r2SCAN run on AgCuSn [I4/mmm], (100) surface, 6.2 Å film (remark: doubtful: it includes the strain energy of another functional's geometry) finished: γ_surf = 0.83 J/m^2